Computed values

r2SCAN+rVV10 run on tetragonal SrSe2 in I4/mcm, #140, temperature: 300 K finished: lattice thermal conductivity along the a axis within a single 100 nm grain = 2.7 W/m·K, lattice contribution to the thermal conductivity along b within one grain of size 100 nm = 2.7 W/m·K, phonon thermal conductivity in the c direction inside one 100 nm grain = 2.2 W/m·K
r2SCAN+rVV10 run on Ba3UVS6 in R-3c, at 600 K finished: lattice thermal conductivity along the a axis within a single 100 nm grain = 0.72 W/m·K, lattice contribution to the thermal conductivity along b within one grain of size 100 nm = 0.72 W/m·K, phonon thermal conductivity in the c direction inside one 100 nm grain = 1.0 W/m·K
r2SCAN meta-GGA run on rhombohedral Rb2Zr3OF12 in R-3m, #166, temperature: 600 K finished: lattice thermal conductivity along the a axis within a single 100 nm grain = 1.1 W/m·K, lattice contribution to the thermal conductivity along b within one grain of size 100 nm = 1.1 W/m·K, phonon thermal conductivity in the c direction inside one 100 nm grain = 0.60 W/m·K
r2SCAN meta-GGA run on monoclinic SrTi(PO4)2 in C2/c, #15, temperature: 300 K finished: lattice thermal conductivity along the a axis within a single 100 nm grain = 1.6 W/m·K, lattice contribution to the thermal conductivity along b within one grain of size 100 nm = 2.9 W/m·K, phonon thermal conductivity in the c direction inside one 100 nm grain = 2.1 W/m·K
r2SCAN meta-GGA run on rhombohedral DyOF, temperature: 300 K finished: lattice thermal conductivity along the a axis within a single 100 nm grain = 5.4 W/m·K, lattice contribution to the thermal conductivity along b within one grain of size 100 nm = 5.4 W/m·K, phonon thermal conductivity in the c direction inside one 100 nm grain = 3.5 W/m·K
r2SCAN+U run on rhombohedral MgV(CO3)2 in R-3, #148, temperature: 600 K finished: lattice thermal conductivity along the a axis within a single 100 nm grain = 7.2 W/m·K, lattice contribution to the thermal conductivity along b within one grain of size 100 nm = 7.2 W/m·K, phonon thermal conductivity in the c direction inside one 100 nm grain = 5.7 W/m·K
r2SCAN meta-GGA run on rhombohedral KLi6TaO6 in R-3m, #166, temperature: 300 K finished: lattice thermal conductivity along the a axis within a single 100 nm grain = 5.2 W/m·K, lattice contribution to the thermal conductivity along b within one grain of size 100 nm = 5.2 W/m·K, phonon thermal conductivity in the c direction inside one 100 nm grain = 6.0 W/m·K
r2SCAN+U run on tetragonal CaNiCoF6 in P42nm, #102, temperature: 300 K finished: lattice thermal conductivity along the a axis within a single 100 nm grain = 3.0 W/m·K, lattice contribution to the thermal conductivity along b within one grain of size 100 nm = 3.0 W/m·K, phonon thermal conductivity in the c direction inside one 100 nm grain = 4.2 W/m·K
r2SCAN meta-GGA run on β-CaB4O7, temperature: 300 K finished: lattice thermal conductivity along the a axis within a single 100 nm grain = 4.7 W/m·K, lattice contribution to the thermal conductivity along b within one grain of size 100 nm = 7.9 W/m·K, phonon thermal conductivity in the c direction inside one 100 nm grain = 7.6 W/m·K
r2SCAN+rVV10 run on orthorhombic K2PtSe2 in Immm, #71, temperature: 300 K finished: lattice thermal conductivity along the a axis within a single 100 nm grain = 4.5 W/m·K, lattice contribution to the thermal conductivity along b within one grain of size 100 nm = 1.1 W/m·K, phonon thermal conductivity in the c direction inside one 100 nm grain = 1.1 W/m·K
r2SCAN meta-GGA run on hexagonal CaCoOS in P63mc, #186, temperature: 600 K finished: lattice thermal conductivity along the a axis within a single 100 nm grain = 3.8 W/m·K, lattice contribution to the thermal conductivity along b within one grain of size 100 nm = 3.8 W/m·K, phonon thermal conductivity in the c direction inside one 100 nm grain = 2.3 W/m·K
r2SCAN+U run on Ca2CrSbO6 in P21/m, at 600 K finished: lattice thermal conductivity along the a axis within a single 100 nm grain = 2.8 W/m·K, lattice contribution to the thermal conductivity along b within one grain of size 100 nm = 3.4 W/m·K, phonon thermal conductivity in the c direction inside one 100 nm grain = 2.9 W/m·K